DFT results

HSE06+SOC gives holes in CaAuScSe3 in P21/m a thermoelectric power at 900 K and a carrier density of 1e+18 cm⁻³ of 8 μV/K.

HSE06+SOC predicts that p-type carriers in delafossite CuLaO₂ in No. 166 has a thermoelectric power at 900 K and a carrier density of 1e+18 cm⁻³ of 877 μV/K, a thermoelectric power at 900 K and a carrier density of 1e+19 cm⁻³ of 678 μV/K, a thermoelectric power at 900 K and a carrier density of 1e+20 cm⁻³ of 480 μV/K and a thermoelectric power at 900 K and a carrier density of 1e+21 cm⁻³ of 282 μV/K.